Compound, Space group, Method, Formation energy [eV atom⁻¹]
Co4CuAg5Al4, P-1, MACE-MPA-0 (machine-learned potential), -0.02